Task: estimate the PBEsol result for BaLiPt in P4/nmm.
Answer: elastic constant C44 23.24 GPa, Poisson's ratio (Hill average) 0.302, longitudinal speed of sound in a polycrystal 2.848 km/s, transverse speed of sound in a polycrystal 1.515 km/s and elastic Debye temperature 176.1 K

Q: What does PET-MAD-S 1.6 (machine-learned potential) give for ScPd6Pb2 in P-62m?
A: The elastic constant C44 is 27.25 GPa, the Poisson's ratio (Hill average) is 0.384, the longitudinal speed of sound in a polycrystal is 3.603 km/s, the transverse speed of sound in a polycrystal is 1.562 km/s and the elastic Debye temperature is 201.2 K.

Q: What does PET-OMat-S (machine-learned potential) give for Ni3CoInBi in P-6m2?
A: The elastic constant C44 is 16.48 GPa, the Poisson's ratio (Hill average) is 0.411, the longitudinal speed of sound in a polycrystal is 3.920 km/s, the transverse speed of sound in a polycrystal is 1.527 km/s and the elastic Debye temperature is 210.7 K.

Task: estimate the PET-OMAD-S (machine-learned potential) result for TaRu5Al4 in P4/mmm.
Answer: elastic constant C44 112.7 GPa, Poisson's ratio (Hill average) 0.276, longitudinal speed of sound in a polycrystal 6.141 km/s, transverse speed of sound in a polycrystal 3.416 km/s and elastic Debye temperature 473.7 K

Q: What does PBEsol give for NbMnNiAl in F-43m (in the unit cell of NbMnIrAl)?
A: The elastic constant C44 is 83.08 GPa, the largest spin moment on one atom is 0.000 μB and the Poisson's ratio (Hill average) is 0.345.

Task: estimate the PET-OMat-S (machine-learned potential) result for HfVSi in P-62m.
Answer: elastic constant C44 115.1 GPa, Poisson's ratio (Hill average) 0.285, longitudinal speed of sound in a polycrystal 5.512 km/s, transverse speed of sound in a polycrystal 3.024 km/s and elastic Debye temperature 397.6 K

Task: estimate the PET-MAD-S 1.6 (machine-learned potential) result for BiTlF6 in R-3.
Answer: elastic constant C44 23.30 GPa, Poisson's ratio (Hill average) 0.255, longitudinal speed of sound in a polycrystal 2.306 km/s, transverse speed of sound in a polycrystal 1.322 km/s and elastic Debye temperature 170.7 K

Task: estimate the PET-OMat-S (machine-learned potential) result for Mg4Pd3Cd in R-3m.
Answer: elastic constant C44 22.36 GPa, Poisson's ratio (Hill average) 0.359, longitudinal speed of sound in a polycrystal 4.181 km/s, transverse speed of sound in a polycrystal 1.962 km/s and elastic Debye temperature 254.3 K

Task: estimate the SevenNet-l3i5 (machine-learned potential) result for CuGaSi2O6 in R3.
Answer: elastic constant C44 27.57 GPa and Poisson's ratio (Hill average) 0.328

Task: estimate the PET-MAD-S 1.6 (machine-learned potential) result for AuCu2Mg in I-4m2.
Answer: elastic constant C44 65.47 GPa and Poisson's ratio (Hill average) 0.343

Q: What does PET-OMat-S (machine-learned potential) give for CuAl3As2S2 in P-4m2 (in the unit cell of CuAl3As2Se2)?
A: The elastic constant C44 is 43.64 GPa, the Poisson's ratio (Hill average) is 0.203, the longitudinal speed of sound in a polycrystal is 5.396 km/s, the transverse speed of sound in a polycrystal is 3.292 km/s and the elastic Debye temperature is 381.5 K.

Q: What does PET-MAD-S 1.6 (machine-learned potential) give for Mo2GaC in R-3m?
A: The elastic constant C44 is 26.76 GPa, the Poisson's ratio (Hill average) is 0.385, the longitudinal speed of sound in a polycrystal is 5.061 km/s, the transverse speed of sound in a polycrystal is 2.189 km/s and the elastic Debye temperature is 310.6 K.

Task: estimate the r2SCAN result for SnZn3 in Pm-3m (in the unit cell of SnNi3).
Answer: elastic constant C44 45.77 GPa, Poisson's ratio (Hill average) 0.391, longitudinal speed of sound in a polycrystal 6.085 km/s, transverse speed of sound in a polycrystal 2.571 km/s and elastic Debye temperature 372.3 K

Task: estimate the PBEsol result for CdGa2PbAs4 in I-42m.
Answer: elastic constant C44 36.69 GPa, Poisson's ratio (Hill average) 0.296, longitudinal speed of sound in a polycrystal 3.982 km/s, transverse speed of sound in a polycrystal 2.145 km/s and elastic Debye temperature 240.6 K

Task: estimate the PET-OMat-S (machine-learned potential) result for AuPd5Sn6 in P-3m1.
Answer: elastic constant C44 46.12 GPa, Poisson's ratio (Hill average) 0.398, longitudinal speed of sound in a polycrystal 3.597 km/s, transverse speed of sound in a polycrystal 1.484 km/s and elastic Debye temperature 180.7 K

Q: What does PET-OMat-S (machine-learned potential) give for SrTeWO6 in P3?
A: The elastic constant C44 is 27.99 GPa, the Poisson's ratio (Hill average) is 0.289, the longitudinal speed of sound in a polycrystal is 4.048 km/s, the transverse speed of sound in a polycrystal is 2.205 km/s and the elastic Debye temperature is 291.8 K.

Q: What does rev-vdW-DF2 give for SnSb4Se7 in P-3m1?
A: The elastic constant C44 is 30.79 GPa and the Poisson's ratio (Hill average) is 0.241.

Q: What does MACE-MPA-0 (machine-learned potential) give for SmMnGe in P4/nmm?
A: The elastic constant C44 is 37.06 GPa, the Poisson's ratio (Hill average) is 0.268, the longitudinal speed of sound in a polycrystal is 3.787 km/s, the transverse speed of sound in a polycrystal is 2.131 km/s and the elastic Debye temperature is 258.1 K.

Task: estimate the SevenNet-0+D3(BJ) (machine-learned potential) result for BaPbBr in R-3m.
Answer: elastic constant C44 13.68 GPa and Poisson's ratio (Hill average) 0.421

Task: estimate the MACE-MPA-0 (machine-learned potential) result for MgHg4Se2Te3 in R3m.
Answer: elastic constant C44 11.66 GPa, Poisson's ratio (Hill average) 0.333, longitudinal speed of sound in a polycrystal 2.894 km/s, transverse speed of sound in a polycrystal 1.449 km/s and elastic Debye temperature 149.1 K

Task: estimate the GFN1-xTB (tight binding) result for GeSn11 in P31m.
Answer: elastic constant C44 17.16 GPa, Poisson's ratio (Hill average) 0.350, Vickers hardness (empirical estimate) 2.992 GPa, longitudinal speed of sound in a polycrystal 3.873 km/s, transverse speed of sound in a polycrystal 1.858 km/s and elastic Debye temperature 193.5 K

Q: What does BEEF-vdW give for ZrTa3 in Fm-3m (in the unit cell of TiTa3)?
A: The elastic constant C44 is 68.42 GPa, the Poisson's ratio (Hill average) is 0.376, the longitudinal speed of sound in a polycrystal is 4.419 km/s, the transverse speed of sound in a polycrystal is 1.967 km/s and the elastic Debye temperature is 252.2 K.

Task: estimate the PBEsol result for Be3HgS4 in P-43m.
Answer: elastic constant C44 48.37 GPa, Poisson's ratio (Hill average) 0.299, longitudinal speed of sound in a polycrystal 5.607 km/s, transverse speed of sound in a polycrystal 3.003 km/s and elastic Debye temperature 390.7 K

Q: What does MACE-MPA-0 (machine-learned potential) give for NaCa2GaO4 in I-42m (remark: doubtful: it relaxed to a cell whose proportions differ from the given one's by over 8%)?
A: The elastic constant C44 is 38.60 GPa, the Poisson's ratio (Hill average) is 0.339, the longitudinal speed of sound in a polycrystal is 5.335 km/s, the transverse speed of sound in a polycrystal is 2.635 km/s and the elastic Debye temperature is 350.1 K.